Computed values

MnNbGe2 in P21 / PET-OMat-S (machine-learned potential) / cell volume per atom 16 Å³/atom